cubic AlSb(110) covered by cubic Al(111); r²SCAN+rVV10 (remark: this method failed a lab check: work of separation); work of separation: 0.894 J/m²